Computed values

r2SCAN+rVV10 predicts that cubic CdTe (110) grown on orthorhombic Rb2S5 (001) has a work of separation of 0.222 J/m², a shortest distance across of 2.74 Å and an interface dipole of 0.845 eV.

r2SCAN meta-GGA predicts that zirconium nitride (Zr2N) [P4_2/mnm, No. 136] has a bulk modulus of 184 GPa.

HSE06 + SOC predicts that the CdMgS (Cd fraction 0.0625)–Ge heterointerface (substrate: GaAs(110)) (remark: this method failed a lab check: barrier for electrons) has an electron barrier from the first layer into the second of -0.427 eV.

r2SCAN+rVV10 with HSE06 band edges gives monoclinic CuAl (11-2)/cubic ScPdSb (110) (remark: this method failed a lab check: a barrier's change between two metals on one substrate) an electron barrier of 0.325 eV and a hole barrier of 0.0748 eV.

r2SCAN+rVV10 predicts that perovskite YScO3 (001) grown on antifluorite K2Te (110) has a work of separation of 0.810 J/m², a shortest distance across of 2.51 Å and an interface dipole of 0.764 eV.

r2SCAN+rVV10 gives BiTeCl on SnS2 a binding energy of 10.1 meV/Å², a spacing of 3.32 Å and an interface dipole of -0.0153 eV.

r2SCAN+rVV10 gives Pmc21 AlGaN2(110) [wurtzite (10-10)] on P-3m1 CaMg2N2(0001), fit 2 a work of separation of 1.69 J/m², a shortest distance across of 1.90 Å and an interface dipole of 1.81 eV.

r2SCAN+rVV10 with HSE06 band edges predicts that monolayer HfS2 on ZrC(100) (remark: this method failed a lab check: a barrier's change between two contacts, against spectra) has an electron barrier of 0.235 eV and a hole barrier of 1.82 eV.

r2SCAN+rVV10 gives monoclinic AlNbO4 (110) grown on orthorhombic Sr2SnS4 (100) a work of separation of 1.06 J/m², a shortest distance across of 2.50 Å and an interface dipole of 1.22 eV.

r2SCAN+rVV10 with HSE06 band edges predicts that fcc Pb (111)/InSe (0001) (P-6m2) (remark: this method failed a lab check: a barrier's change between two metals on one substrate) has an electron barrier of -0.310 eV and a hole barrier of 1.41 eV.

r2SCAN with HSE06 band edges predicts that Au3V on amorphous ZrO2 (remark: a learned potential made the glass; doubtful) has a hole barrier of 3.50 eV.

r2SCAN+rVV10 with HSE06 band edges predicts that WSTe on MoS2 has an electron barrier from the lower sheet into the upper of 1.10 eV.